DFT results

| Formula | Case | Functional | Remark | Result |
|---|---|---|---|---|
| amorphous SiO2/largely crystalline HfO2 with an oxide layer of 75% La and 25% Nb | - | DFT (r2SCAN) | a learned potential made the glass | threshold shift -0.548 V; added thickness 3.030 Å; energy per cation from its crystalline oxide -0.492 eV |
| P63/mmc Mo2GaC(0001) on Pnna GeAsSe(001) | - | r²SCAN+rVV10 | this method failed a lab check: work of separation | work of separation 2.12 J/m² |
| InSe(0001) (P6₃/mmc) on Y₂O₃(110) (Ia3̄) | - | r²SCAN+rVV10 with HSE06 band edges | - | valence offset (film less substrate) 0.73 eV; conduction offset (film less substrate) -3.82 eV |
| ZrO₂(001) (P4₂/nmc)/Co(101̄0) (P6₃/mmc) junction | - | r²SCAN+rVV10 | this method missed its lab check | electronic permittivity of the film along the normal 4.69 |
| S in place of Si at the interface of SiO2 on Si(001), graded model | 1.69×10¹⁴ per cm² | DFT (r2SCAN) | another sort of site lies lower; energies inside the oxide are probably several eV too high; a lone dopant may differ; an idealized interface; this method failed its lab check | energy relative to the main interface site (in place of Si, in the interior of SiO2) 8.31 eV; energy relative to the main interface site (in place of O, in the interior of SiO2) -1.26 eV |
| Pnma LaYO3(100) on P-6m2 WN(10-10) | - | r²SCAN+rVV10 | this method missed its lab check | electronic permittivity of the film along the normal 4.32 |
| Ni₃Sn₄(001) (C2/m)/Co₂MnGa(100) (Fm3̄m) junction | - | r²SCAN+rVV10 | - | work of separation 3.87 J/m²; shortest distance across 2.38 Å; contact potential 0.04 eV |
| MgS(100) (Fm3̄m) on BiInO₃(110) (Pna2₁) | - | r²SCAN+rVV10 with HSE06 band edges | - | valence offset (film less substrate) 0.64 eV |